## (10-12) hexagonal MnGe surface (P63/mmc)
r²SCAN results
work function: 4.85 eV

## orthorhombic TiNb3Te2Se4 (C2221)
r²SCAN results
remark: the magnetic order is undecided
net moment: 0.00 μB per atom

## orthorhombic SrGa2Sn3 (Pnma)
r²SCAN results
energy of formation: -0.35 eV per atom

## SrB6O10 (P21)
HSE06 results
theoretical band gap: 8.89 eV

## orthorhombic TiTaN3 (Ibca)
r²SCANh results
theoretical band gap: 1.30 eV

## (0001) rhombohedral Cr2S3 surface (R-3c)
r²SCAN results
ionization potential: 6.64 eV

## 1T-CrS2
r²SCAN+rVV10 results
largest atomic moment: 2.43 μB
magnetisation: 0.48 T
size of the spin polarisation at Fermi level: 70 %
lead of parallel spins over the best other order: 45 meV per magnetic atom

## cubic TiV (Pm-3m)
r²SCAN results
shear modulus: 61 GPa
Young's modulus: 156 GPa